[optB86b-vdW on r2SCAN geometries] cubic NTi (#225), solute Mn atoms, chemical potentials bounded by the elemental phases or spontaneous vacancy formation, competing compounds not considered (remark: not checked against measurements): activation energy for interstitial diffusion at equilibrium under Ti-rich conditions, referenced to the most stable site = 4.77 eV, activation energy for interstitial diffusion at equilibrium under N-rich conditions, referenced to the most stable site = 7.28 eV
[optB86b-vdW on r2SCAN geometries] WC (P-6m2), dissolved Ag, rich limits set by the pure elements or spontaneous vacancies, ignoring other compounds (remark: not checked against measurements): activation energy for interstitial diffusion at equilibrium under W-rich conditions, referenced to the most stable site = 9.40 eV, activation energy for interstitial diffusion at equilibrium under C-rich conditions, referenced to the most stable site = 9.89 eV
[optB86b-vdW on r2SCAN geometries] hexagonal NNb (#187), solute Ru atoms, chemical potentials bounded by the elemental phases or spontaneous vacancy formation, competing compounds not considered (remark: not checked against measurements): activation energy for interstitial diffusion at equilibrium under Nb-rich conditions, referenced to the most stable site = 8.22 eV, activation energy for interstitial diffusion at equilibrium under N-rich conditions, referenced to the most stable site = 10.89 eV
[optB86b-vdW on r2SCAN geometries] hexagonal Si2Ta (#180), solute Co atoms, chemical potentials bounded by the elemental phases or spontaneous vacancy formation, competing compounds not considered (remark: not checked against measurements): activation energy for interstitial diffusion at equilibrium under Ta-rich conditions, referenced to the most stable site = 3.45 eV, activation energy for interstitial diffusion at equilibrium under Si-rich conditions, referenced to the most stable site = 3.10 eV
[PBEsol on r2SCAN geometries] cubic HfN (#225), solute Ru atoms, chemical potentials bounded by the elemental phases or spontaneous vacancy formation, competing compounds not considered (remark: not checked against measurements; this route is in doubt): activation energy for interstitial diffusion at equilibrium under Hf-rich conditions, referenced to the most stable site = 5.56 eV, activation energy for interstitial diffusion at equilibrium under N-rich conditions, referenced to the most stable site = 7.35 eV
[PBEsol on r2SCAN geometries] ZrN (Fm-3m), dissolved Ru, rich limits set by the pure elements or spontaneous vacancies, ignoring other compounds (remark: not checked against measurements): activation energy for interstitial diffusion at equilibrium under Zr-rich conditions, referenced to the most stable site = 5.06 eV, activation energy for interstitial diffusion at equilibrium under N-rich conditions, referenced to the most stable site = 7.18 eV
[optB86b-vdW on r2SCAN geometries] cubic CTi (#225), solute Pt atoms, chemical potentials bounded by the elemental phases or spontaneous vacancy formation, competing compounds not considered (remark: not checked against measurements): activation energy for interstitial diffusion at equilibrium under Ti-rich conditions, referenced to the most stable site = 6.39 eV, activation energy for interstitial diffusion at equilibrium under C-rich conditions, referenced to the most stable site = 7.25 eV
[r2SCAN] trigonal CW2 (#162), solute Co atoms, chemical potentials bounded by the elemental phases or spontaneous vacancy formation, competing compounds not considered (remark: not checked against measurements): activation energy for interstitial diffusion at equilibrium under W-rich conditions, referenced to the most stable site = 4.00 eV, activation energy for interstitial diffusion at equilibrium under C-rich conditions, referenced to the most stable site = 4.04 eV
[optB86b-vdW on r2SCAN geometries] trigonal NTa2 (#162), solute Ni atoms, chemical potentials bounded by the elemental phases or spontaneous vacancy formation, competing compounds not considered (remark: not checked against measurements): activation energy for interstitial diffusion at equilibrium under Ta-rich conditions, referenced to the most stable site = 2.89 eV, activation energy for interstitial diffusion at equilibrium under N-rich conditions, referenced to the most stable site = 4.44 eV
[optB86b-vdW on r2SCAN geometries] tetragonal Ta (#136), solute Si atoms (remark: the same calculation in r2SCAN missed its lab check): equilibrium activation energy for diffusion by the interstitial mechanism, relative to its most stable site = 3.60 eV